{"formula": "(100) Ag4ZnIn2 surface", "sg": "No. 12", "case": "11.6 Å thick layer", "xc": "optB88-vdW", "E_vac − EF [eV]": 4.2}
{"formula": "RbLiCl2", "sg": "P4/nmm", "case": "(100) surface, 11.8 Å film", "xc": "HSE12s", "remark": "doubtful: the k-points may have missed a band edge, or a crossing of bands", "theoretical E_gap [eV]": 6.2}